La3RhC4 [C2/m] / r2SCAN / interband imaginary permittivity ε″ at 0.5 eV 47 / interband imaginary permittivity ε″ at 0.75 eV 39 / interband imaginary permittivity ε″ at 1 eV 43 / interband imaginary permittivity ε″ at 1.25 eV 33 / interband imaginary permittivity ε″ at 1.5 eV 19 / interband imaginary permittivity ε″ at 2 eV 8.7
tetragonal Mg3Pt2Hg [P4/mmm] / r2SCAN / interband imaginary permittivity ε″ at 0.5 eV 92 / interband imaginary permittivity ε″ at 0.75 eV 37 / interband imaginary permittivity ε″ at 1 eV 27 / interband imaginary permittivity ε″ at 1.25 eV 27 / interband imaginary permittivity ε″ at 1.5 eV 17 / interband imaginary permittivity ε″ at 2 eV 13
tetragonal Sc5Mg2Rh2In [P4/mbm] / r2SCAN / interband imaginary permittivity ε″ at 3 eV 11 / interband imaginary permittivity ε″ at 5 eV 10
hexagonal Mg14InBi [P-6m2] / r2SCAN / interband imaginary permittivity ε″ at 3 eV 4.6 / interband imaginary permittivity ε″ at 5 eV 0.93
hexagonal EuAg2Zn3 [P6/mmm] / r2SCAN / interband imaginary permittivity ε″ at 0.5 eV 97 / interband imaginary permittivity ε″ at 0.75 eV 58 / interband imaginary permittivity ε″ at 1 eV 31 / interband imaginary permittivity ε″ at 1.25 eV 21 / interband imaginary permittivity ε″ at 1.5 eV 15 / interband imaginary permittivity ε″ at 2 eV 11
trigonal La3In2Sn [P-3m1] / r2SCAN / interband imaginary permittivity ε″ at 0.5 eV 44 / interband imaginary permittivity ε″ at 0.75 eV 53 / interband imaginary permittivity ε″ at 1 eV 39 / interband imaginary permittivity ε″ at 1.25 eV 37 / interband imaginary permittivity ε″ at 1.5 eV 35 / interband imaginary permittivity ε″ at 2 eV 19
tetragonal AuSn3Se2 [I4/mmm] / r²SCAN+rVV10 / interband imaginary permittivity ε″ at 3 eV 20 / interband imaginary permittivity ε″ at 5 eV 4.8
tetragonal ScMn4P2 [P4_2/mnm] / r2SCAN / interband imaginary permittivity ε″ at 3 eV 14 / interband imaginary permittivity ε″ at 5 eV 8.5